Simulation summary

Ba₂GeTe₂Se₂ in P2₁/m, H interstitial, under the most favorable growth conditions for the defect; r2SCAN+rVV10 with HSE06 band edges (remark: further charges may be stable); formation energy with Fermi level at valence band top (charge +1): 0.83 eV; formation energy with Fermi level at valence band top (charge -1): 2.47 eV
hexagonal La₂O₃ in P-3m1, Al incorporated on the La sublattice complexed with an O vacancy; DFT-HSE06; binding energy (positive if they attract) (Al_La(0) + v_O(+2) → Al_La–v_O(+2)): 0.46 eV; binding energy (positive if they attract) (Al_La(0) + v_O(+1) → Al_La–v_O(+1)): 0.32 eV; binding energy (positive if they attract) (Al_La(0) + v_O(0) → Al_La–v_O(0)): 0.07 eV; binding energy (positive if they attract) (Al_La(-1) + v_O(0) → Al_La–v_O(-1)): 0.13 eV
Ag₂Al₂TeSe₃ in C2, F incorporated on the Se sublattice, Wyckoff 4c, x = 0.25, y = 0.27, z = 0.71; DFT-HSE06; transition level above valence band (+1/-1): 1.60 eV; transition level below conduction band (+1/-1): 0.59 eV
BaVAs2O8 in P21/c, (010) surface, ending in O over O, As and O; r2SCAN+U; moment within spheres of topmost atoms (V): 0.68 μB
Zn₂V₃O₈ in C2/m, neutral Zn vacancy, Zn-rich conditions; r2SCAN+U; formation energy: 2.7 eV
AgZn2InS4 in I-42m, Co on Zn's site; r2SCAN with HSE06 band edges (remark: further charges may be stable); unpaired electrons (charge 0): 3
tetragonal double perovskite Sr₂GaSbO₆(101) surface, half a layer of Ga termination above O, from the bulk band edges; DFT-HSE06; electron affinity: 2.6 eV
As₄Se₂S₃(010) surface in C2/c, S termination above Se₂S₂, from the bulk band edges; r2SCAN+rVV10; ionization potential: 5.2 eV
Ca₃AlN₃ in P2₁/c, C incorporated on the N sublattice, Wyck. 4e, frac. coords [0.26, 0.62, 0.53]; r2SCAN with HSE06 band edges; unpaired electrons (charge +1): 2; unpaired electrons (charge 0): 1; unpaired electrons (charge -1): 0.00
zinc-blende GaP, Si incorporated on the Ga sublattice complexed with the H interstitial; DFT-HSE06; transition level above valence band (+2/0): 0.58 eV; transition level below conduction band (+2/0): 1.66 eV
Y₂Te₃ in R-3m, F incorporated on the Te sublattice, 6c position, (x, y, z) = (0, 0, 0.22), growth chemical potentials minimizing the defect's E_form; r2SCAN+rVV10 with HSE06 band edges (remark: further charges may be stable); formation energy with Fermi level at valence band top (charge +1): 0.45 eV; formation energy with Fermi level at valence band top (charge 0): 1.93 eV
V₇Al₄₅(100) surface in C2/m, half a layer of V termination above Al; DFT-r2SCAN; tensile surface stress averaged over directions: 1.4 N/m
marinite Li₂Mn(SO₄)₂(010) surface, O (out of LiO₂) termination above SO, LiO (out of LiO₂) and O; r2SCAN+U; filled surface states above valence top: 0.78 eV; tensile surface stress averaged over directions: -0.4 N/m
HoIn₃(100) surface in Pm-3m, HoIn termination above 2 In and, on the other side, 2 In termination above HoIn; DFT-r2SCAN; mean surface energy: 0.88 J/m²; mean tensile surface stress averaged over directions: 1.8 N/m
m-ZrO₂, C incorporated on the O sublattice; DFT-HSE06 (remark: the host may rearrange around C_O(+4)); transition level above valence band (+4/+3): 2.59 eV; transition level below conduction band (+4/+3): 2.61 eV
Tb2MgGe2 in P4/mbm, (100) surface, ending in half a plane of Mg over Ge; DFT-r2SCAN; surface energy: 1.3 J/m²
Sn5S6 in C2/m, (131) surface, ending in Sn5S6 over Sn5S6; r2SCAN+rVV10; surface energy: 0.3 J/m²
K2NiF4-type Ca₂SiO₄(001) surface, O termination above Ca, from the bulk band edges; DFT-HSE06; electron affinity: -1.4 eV
Mg₀.₂₅Cd₀.₇₅Se in P6₃mc, random solid solution; r2SCAN+rVV10; mean nearest neighbour distances (Cd–Se): 2.64 Å; mean nearest neighbour distances (Mg–Se): 2.57 Å
Ti₃SiN in Cmcm, dilute Ag dopant; DFT-r2SCAN (remark: it replaces Si; with a chemical potential of -2.0 eV for the replaced atom); heat of solution from its element: 0.61 eV
Mg₂ZnSeS₂ in Cmc2₁, S vacancy; r2SCAN with HSE06 band edges; zero phonon line (hole capture at charge +1): 2.09 eV; relaxation energy (hole capture at charge +1): 1.20 eV; mean phonon energy (hole capture at charge +1): 23 meV; lower bound on the Huang Rhys factor (hole capture at charge +1): 53.1; classical barrier to nonradiative capture (hole capture at charge +1): 0.17 eV; emission peak if radiative (hole capture at charge +1): 0.90 eV
Sr₃Cu₂Sc₂O₅S₂(101) surface in I4/mmm, S termination above Cu, from the bulk band edges; DFT-r2SCAN; electron affinity: 1.2 eV
Ga₃AlO₆(01-12) surface in R-3, 2 O termination above 2 Ga, from the bulk band edges; DFT-HSE06; electron affinity: 3.9 eV
Y₂Ni₂In(110) surface in P4/mbm, Ni termination above Y₂Ni₂; DFT-r2SCAN; work function: 3.9 eV